Simulation summary

compound; space group; observed; method; remark; formation energy [eV per atom]
La6Al2O; Fm-3m; -; SevenNet-0 (machine-learned potential); -; -0.8
TiPdPb; F-43m; -; PET-OMAD-S (machine-learned potential); -; -0.3
bismuth arsenate; I41/a; BiAsO4 (phase not stated): formation enthalpy -795.21 kJ/mol (298.15 K); DFT-PBEsol; -; -1.4
CdLi2SiSe4; I-4; -; rev-vdW-DF2; -; -0.8
VMgO3; Cmcm; -; DFT (r2SCAN); -; -2.8
Ga2Ir; Immm; -; MACE-MPA-0 (machine-learned potential); -; -0.3
Ge3C; R3m; -; hybrid DFT (HSE06); doubtful: it includes the strain energy of another functional's geometry; 0.6
MoW2C3; Cm; -; PET-OMat-S (machine-learned potential); -; -0.2
Sr4MgS5; I4/mmm; -; DFT-PBEsol; -; -2.0
Hg2SnGeP4; I-4; -; SG4; -; 0.0
TiGeSi; C2/c; -; PET-OMat-S (machine-learned potential); -; -0.5
ilmenite-type calcium metaplumbate; -; -; DFT (LDA); doubtful: it includes the strain energy of another functional's geometry; -2.2
Al3AsSb2; P3m1; -; optB86b-vdW; -; -0.2
Li4SO3H4; Pm; -; hybrid DFT (HSE06); -; -1.4
TiMoSiGe3; C2; -; DFT (r2SCAN); -; -0.3
AuAg3La; Imm2; -; DFT-PBEsol; -; -0.3
W2P3; P-6m2; -; rev-vdW-DF2; -; -0.4
MoVSi2; Pmm2; -; hybrid DFT (HSE06); doubtful: it includes the strain energy of another functional's geometry; -0.3
HgK2Se; Fm-3m; -; DFT (r2SCAN); -; -0.9
BeK2RbCsAs2; R3m; -; SCAN+rVV10; doubtful: it includes the strain energy of another functional's geometry; -0.5
YZn3InO6; R3m; -; r²SCAN-L; doubtful: it includes the strain energy of another functional's geometry; -2.0
Co3PdSi4; R3; -; r²SCAN+rVV10; doubtful: it includes the strain energy of another functional's geometry; -0.4
AuAg2MnS4; I-42m; -; MACE-MPA-0 (machine-learned potential); doubtful: it relaxed to a cell whose proportions differ from the given one's by over 8%; -0.2
Zr4AuGe; I422; -; DFT (r2SCAN); -; -0.6